## amorphous indium gallium zinc oxide with an atomic ratio of In:Ga:Zn = 2:1:3, In atom (with a share of the trapped electrons; neighbours O at 2.09, 2.13, 2.30 and 2.39 Å; nearest metal Zn at 2.49 Å; 4.04 Å from the defect) at interstitial H (charge -1; as a hydroxyl; nearest metals In at 2.3 Å, In at 2.5 Å, Zn at 2.5 Å, Zn at 2.6 Å and Zn at 2.7 Å)
LAK ΔSCF on r²SCAN geometries results
remark: not checked against measurements; a learned potential made the glass; metals trap two of the electrons, and in HSE06 such forms are almost never as stable as charge +1; without the cell's charged background, about 0.2 eV higher per unit of positive charge
In 3d chemical shift in binding energy, referenced to the average of all In sites in the defect-free film: -0.66 eV

## HfO2 (Pca21), Ta on Hf's site next to Y on Hf's site, in its lowest form at each charge
DFT-HSE06 results
remark: the supercell may bias an open shell's anisotropy; not checked against measurements
change in defect formation energy at -1.5% volumetric strain under hydrostatic deformation, charge state -1, Fermi level at the VBM: 124 meV
change in defect formation energy at +1.5% volumetric strain under hydrostatic deformation, charge state -1, Fermi level at the VBM: -115 meV
strain-induced shift in formation energy under -2% in-plane biaxial strain on (001), q = -1, EF = E_VBM: 161 meV
strain-induced shift in formation energy under +2% in-plane biaxial strain on (001), q = -1, EF = E_VBM: -171 meV
formation energy change ΔE_form at the VBM for defect charge -1 (uniaxial stress ∥ [100], -1% strain): -6 meV
formation energy change ΔE_form at the VBM for defect charge -1 (uniaxial stress ∥ [100], +1% strain): 6 meV

## dissociation of adsorbed CH2C(CH)CH2 into adsorbed CH2C(CH)CH and H on the Al/Ru-terminated RuAl(110) surface
harmonic transition-state theory on r²SCAN+rVV10//rev-vdW-DF2 results
remark: the same calculation in rev-vdW-DF2 missed its lab check on barriers; the slab's lower magnetic state isn't used
log10(k1/s⁻¹), forward step, T = 200 °C: 8.3
log10(k1/s⁻¹), forward step, T = 300 °C: 9.1
log10(k1/s⁻¹), forward step, T = 400 °C: 9.7
log10(k_rev/s⁻¹) at 300 °C, per site at unit coverages: 7.7

## bare r-TiO2(110) (rutile phase), C atom (in C5H7O2; bonded to 3 H and C; one of 2 alike) of reacted acetylacetone (enol) (split into C5H7O2 (on Ti) and H (on O)), coverage 0.87 per nm²
r²SCAN ΔSCF on r²SCAN+rVV10 geometries results
remark: not checked against measurements; other products may be lower
core-level C 1s binding-energy shift relative to C bonded to 3 H and C in gaseous Hacac, a mean over 2 such atoms: -0.19 eV
initial-state part of the C 1s shift (relative to C bonded to 3 H and C in gaseous Hacac, a mean over 2 such atoms): 1.15 eV
final-state (screening) part of the C 1s shift (relative to C bonded to 3 H and C in gaseous Hacac, a mean over 2 such atoms): -1.34 eV

## Ca-Si co-doped wurtzite AlN with 16.7% Ca and 16.7% Si on the cation sites, (0001) film at 0% biaxial strain, one quasi-random Al32Ca8Si8N48 cell, uniform polarization reversal through the layered hexagonal structure
r²SCAN+rVV10 results
V/N_cation at the transition state: 20.64 Å3
transition-state c/a ratio: 1.481
calculated E_gap (at the transition state): 3.02 eV

## wurtzite GaN (P63mc), Mn on Ga's site, charge +1, spin 3/2, about Cs symmetry, nucleus: Ga with 4 N at 1.93 to 2.01 Å, 3.21 Å from the atom with the most spin
DFT-HSE06 results
remark: the isotropic part lacks core polarization
isotropic hyperfine parameter a(⁶⁹Ga): 18.3 MHz
⁶⁹Ga anisotropic hyperfine parameter b (A∥ = a + 2b): 1.08 MHz

## zinc-blende indium phosphide, phosphorus on the indium site complexed with a silicon atom occupying an indium lattice site, charge +2, spin 1/2, about Cs symmetry, nucleus: P with 1 P at 2.25 Å and 3 In at 2.63 to 2.66 Å, 4.29 Å from the atom with the most spin
DFT-HSE06 results
net spin within the atom's Voronoi cell: 0.072 electrons
integrated s spin density inside the atomic PAW sphere: 0.004 electrons
p contribution to the site's PAW-sphere spin magnetisation: 0.030 electrons
d-orbital spin population in the atom's PAW sphere: 0.003 electrons

## a-Ga-Zn-O (cation ratio Ga:Zn = 2:1), 14 O atoms (those within 4 Å of the defect) at an O vacancy (charge +2; the missing O was bonded to 3 Ga; nearest metals Ga at 2.5 Å, Ga at 3.3 Å, Zn at 3.3 Å, Zn at 3.4 Å and Ga at 3.5 Å)
DFT-r2SCAN results
remark: not checked against measurements; a learned potential made the glass; includes a lasting rearrangement of the glass; without the cell's charged background, about 0.2 eV higher per unit of positive charge
mean O 1s binding energy shift in the initial-state approximation, relative to the same atoms without the defect: 0.15 eV

## the gas-phase ligand exchange Ti(CH3)Cl3 + Zn(C2H5)2 → Ti(C2H5)Cl3 + Zn(C2H5)(CH3)
ωB97X-D3(BJ) results
entropy of reaction at 298 K and 1 bar: 11.4 J/(mol K)
change in zero-point energy on reaction: -0.6 kJ/mol

## second transition state (TS2) on the pathway in which OH⁻ attacks In(OH)2(H2O)-PH2 (a cluster representing InP) in water and breaks its In–P bond, 4 further explicit waters, etchant at 1 mol/L, hydrolysis; at this point: H transfer
B3LYP-D4/C-PCM results
In–P distance to the leaving group: 4.264 angstrom
absolute value of the imaginary frequency: 1193 cm⁻¹

## reaction of adsorbed MoF6 with adsorbed SiCl3 to adsorbed MoF5 and adsorbed SiCl3F on Si-terminated hexagonal MoSi2(10-11)
rev-vdW-DF2 results
remark: this method puts whole depositions too far uphill; the surface itself rearranges
reaction energy relative to isolated adsorbed species, without coadsorbate interactions: -0.67 eV

## H atom transfer from adsorbed CH3CH(CH3)NCCH3 to the Al-terminated Ni2Al3(10-11) surface, leaving CH3C(CH3)NCCH3*
rev-vdW-DF2 results
remark: this method missed its lab check
reaction barrier measured from the adsorbed reactant: 1.18 eV

## the reaction CCHCHC(O)CCHCHC* → CCHCHCCO* + CHCHC* on Pt(111)
rev-vdW-DF2 results
C–C distance at the transition state (breaking bond): 2.29 angstrom
magnitude of the imaginary frequency at the transition state in the rigid-slab approximation: 405 cm⁻¹
transition-state net Bader charge of the adsorbate: -0.40 e
ZPE(TS) − ZPE(reactant state): -0.06 eV

## a single Si adatom on bare TaC(100)
transition-state theory on rev-vdW-DF2 with r²SCAN+rVV10's prefactor results
remark: the same calculation in r2SCAN+rVV10 missed its lab check on barriers
jump rate per path along the easiest diffusion direction at 25 °C: 93 s⁻¹
jump rate per path along the easiest diffusion direction at 100 °C: 12000 s⁻¹
jump rate per path along the easiest diffusion direction at 250 °C: 2.8e+06 s⁻¹
jump rate per path along the easiest diffusion direction at 400 °C: 5.9e+07 s⁻¹

## antipolar orthorhombic Pbca ZrO2 with cation fractions of 12.5% lanthanum and 6.25% tungsten, stress-free, one quasi-random Zr26La4W2O64 cell
HSE06 on r²SCAN+rVV10 geometries results
remark: not checked against measurements
top of the occupied states relative to that of the polar Pca2_1 phase, anion-aligned: 0.06 eV
CBM position referenced to the CBM of the polar Pca21 phase, using anion alignment: -0.03 eV

## gaseous TiCp(NH2), name: amido(cyclopentadienyl)titanium
G0W0@ωB97X-D3(BJ)//ωB97X-D3(BJ) results
remark: not checked against measurements
binding energy of the occupied level numbered 7 from the HOMO, degenerate sets counted once: 13.2 eV
binding energy of the occupied level numbered 8 from the HOMO, degenerate sets counted once: 13.4 eV
binding energy of the occupied level numbered 9 from the HOMO, degenerate sets counted once: 13.8 eV
binding energy of the occupied level numbered 10 from the HOMO, degenerate sets counted once: 15.2 eV
binding energy of the occupied level numbered 11 from the HOMO, degenerate sets counted once: 17.6 eV
binding energy of the occupied level numbered 12 from the HOMO, degenerate sets counted once: 18.0 eV

## ordered In0.5Al0.5P (P-4m2), arsenic atom occupying an indium lattice site
DFT-HSE06 results
(+2/+1) double donor level above the valence band: 0.72 eV
(+2/+1) double donor level below the conduction band: 1.55 eV
(+1/0) donor level above the valence band: 1.09 eV
donor ionization energy (+1/0): 1.18 eV

## titanium monosilicide (Pnma), cobalt atom occupying a silicon lattice site
DFT-r2SCAN results
Co Bader charge: -1.32 e
μ(Co): 1.10 μB
Ω_rel: 0.0 Å3
shortest Co-Si interatomic distance: 2.31 angstrom
shortest Co-Ti interatomic distance: 2.50 angstrom

## isolated Zn(ads) at step B (triangular microfacet) of Au(111)
DFT-PBEsol results
remark: the same calculation in r2SCAN+rVV10 missed its lab check on metal adatoms
adsorption energy at the step foot, relative to the free atom (negative = bound): -2.029 eV

## Fe substituting for In near the a-HfO2/a-In3GaZn2O8 interface, 0.7 Å into the amorphous In3GaZn2O8 from interface 2, at a site bonded to 6 O
DFT-HSE06 results
remark: one site in one model; the glass itself may hold the carrier; includes a wider rearrangement of the stack; not converged with the cell's size; includes rebonding
optical (vertical) transition level ε_opt(+2→+1) with respect to the valence band maximum of amorphous In3GaZn2O8: 1.38 eV
ionic relaxation energy in charge state +1 after a vertical transition from charge state +2: 1.21 eV
configuration coordinate displacement ΔQ for the +2/+1 transition: 4.8 amu^½ Å

## 4H-silicon carbide, aluminum atom occupying a silicon lattice site complexed with an interstitial oxygen atom, in its lowest form at each charge
DD-r²SCAN results
remark: not checked against measurements
relaxation volume at charge -1, Fermi level at the top of the valence band: 13.8 Å3
trace of the relaxation volume tensor for q = -1, EF at the CBM: 13.3 Å3
change in formation energy per unit tensile biaxial strain in the (001) plane for charge state -1 with the Fermi level at the valence band maximum: -450 meV/%
lowest slope of formation energy vs. tensile strain among defect orientations, uniaxial stress along [100], charge -1, Fermi level at the valence band maximum: -251 meV/%
strain coefficient of the formation energy (tension positive) for uniaxial loading along [100] with free lateral relaxation, most positive over orientations, charge -1, Fermi level at EV: -36 meV/%

## H-terminated Si0.5Ge0.5(100)-(2×1) (one H per dimer atom), C atom (in C2H5Zn; bonded to 2 H, C and Zn) of the adsorbed product of the step Si-H* + ZnEt2 → Si-ZnEt* + C2H6, coverage 0.82 per nm²
r²SCAN on r²SCAN+rVV10 geometries results
remark: one random arrangement of the alloy; the product may have lower forms
ground-state Bader charge of C: -0.29 e
Bader charge of C with the core hole (hole charge included): -1.15 e
Bader electron gain ΔN of the adsorbate in response to core ionization (overestimates the transferred charge): 0.44

## Sr-Hf codoped zincblende AlN with 4.17% and 4.17% of the cations replaced, respectively, stress-free, one quasi-random Al44Sr2Hf2N48 cell
r²SCAN+rVV10 results
effective number of nearest neighbors of Al: 4.0
average bond length of Al: 1.900 angstrom
effective number of nearest neighbors of Hf: 4.0
average bond length of Hf: 2.036 angstrom
effective number of nearest neighbors of Sr: 4.0
average bond length of Sr: 2.325 angstrom

## magnesium oxide (Fm-3m), osmium atom occupying a magnesium lattice site, net spin 0 μB at charge 0 and 1 μB at charge -1
DD-r²SCAN + one-dimensional multiphonon theory with HSE06 coupling results
remark: such values missed their lab check badly, and real capture can be far faster
electron capture cross-section σn at 300 K via direct multiphonon emission, defect charge q = 0 before capture: 1e-15 cm²